{"formula": "reaction Mo(CH2CHCH2)Cp(CO)2* → Mo(CH2CHCH2)Cp(CO)* + CO* on Mo(110) precovered with 2.9 CH2CHCH2 per nm²", "case": "1.75 nm² of surface per periodic cell", "xc": "harmonic transition-state theory on r2SCAN+rVV10//rev-vdW-DF2", "remark": "the same calculation in rev-vdW-DF2 missed its lab check on clean surfaces' barriers; the layer rearranges into a higher form than its reference, and a lower one may exist; the search may have missed a lower arrangement of the layer; only an estimate, as no saddle converged; may be too fast, as any rise to the separated fragments isn't counted", "log10 of the reaction probability per collision from the gas (300 °C, if the layer doesn't block it)": 0.0}
{"formula": "dissociation step O2(a) → 2 O(a) over Rh(111) with an acac surface density of 1.3 nm⁻²", "case": "1.57 nm² cell, acac: acetylacetonate", "xc": "harmonic transition-state theory on RPBE//rev-vdW-DF2", "remark": "any barrier to entering the layer is left out", "log10 of the reaction probability per collision from the gas (300 °C, if the layer doesn't block it)": 0.0}
{"formula": "elementary step H2O* → OH* + H* on the Si termination of CoSi2(111) at 10.8 nm⁻² O precoverage", "case": "1.12 nm² of surface per periodic cell", "xc": "harmonic transition-state theory on r2SCAN+rVV10//rev-vdW-DF2", "remark": "the same calculation in rev-vdW-DF2 missed its lab check on clean surfaces' barriers; the layer has a lower arrangement that the search missed; the barrier may be too high, as the path starts above the reactants' lowest state; the surface itself rearranges; counts from the reactant's rearranged layer; the top may be too high, as its layer is in a higher form than the reactant's; may include a further rebuilding of the surface; may be too fast, as any rise to the separated fragments isn't counted", "log10 of the reaction probability per collision from the gas (300 °C, if the layer doesn't block it)": -9.0}
{"formula": "splitting of surface-bound CH3OH into surface-bound CH3O and H on the ruthenium (0001) surface already carrying 1.9 ethylcyclopentadienyl ligands per square nanometer", "case": "1.59 nm² of surface per periodic cell", "xc": "harmonic transition-state theory on rev-vdW-DF2", "remark": "this method missed its lab check on clean surfaces' barriers; any barrier to entering the layer is left out", "log10 of the reaction probability per collision from the gas (300 °C, if the layer doesn't block it)": -2.6}